| Formula | Space group | Case | Theory | Density of states within about 0.4 eV of the Fermi energy [states/eV per atom] |
|---|---|---|---|---|
| BiO$_{12}$Y$_6$ | R$\bar{3}$, #148 | S replacing O (SO) (3-fold site), 8.33% S substitution | vdW-DF-cx | 0.467 |